- substitutional H on an O site (H_O) in low-density amorphous InGaZnO4 (4.75 g/cm³), q = 0, d(H–In) = 1.76 Å, d(H–Zn) = 1.93 Å, d_min(H···O) = 2.67 Å: DFT (r2SCAN) (remark: a learned potential made the glass) q_Bader(H) -0.37 e